With DD-PBE0 on HSE06 geometries, we obtain for F on C's site next to vanadium (V, which isn't a vacancy) on Si's site in 4H-SiC (space group P63mc) (4H polytype, charge +3, spin 1/2, on the quasi-cubic site of C and the quasi-cubic site of Si, about C1 symmetry, nucleus: V with 4 C at 1.89 to 2.18 Å and 3 Si at 2.56 to 2.62 Å, part of the defect and with the most spin) (remark: transition-metal guests' couplings missed their lab check; the orbital term is left out, and may be large) an A_iso(⁵¹V) of -98.7 MHz and a b(⁵¹V) (A∥ = a + 2b) of -85.9 MHz.

With HSE06, we obtain for vanadium substituting for Ga in β-gallium oxide (charge 0, spin 1, on the Ga site with 6 O at a mean 2.00 Å, about Cs symmetry, nucleus: V with 6 O at 1.95 to 2.09 Å, part of the defect and with the most spin) (remark: transition-metal guests' couplings missed their lab check; the orbital term is left out, and may be large) an A_iso(⁵¹V) of -126 MHz and a b(⁵¹V) (A∥ = a + 2b) of 33.0 MHz.

With PBEsol on HSE06 geometries, we obtain for Au on Si's site next to interstitial vanadium (V, which isn't a vacancy) in diamond cubic Si (space group Fd-3m) (charge +1, spin 1/2, about C2v symmetry, nucleus: V with 9 Si at 2.43 to 2.77 Å and 1 Au at 2.75 Å, part of the defect and with the most spin) (remark: transition-metal guests' couplings missed their lab check; the ground state is unsure; may be spin-contaminated; the orbital term is left out, and may be large) an A_iso(⁵¹V) of -91.7 MHz and a b(⁵¹V) (A∥ = a + 2b) of 30.0 MHz.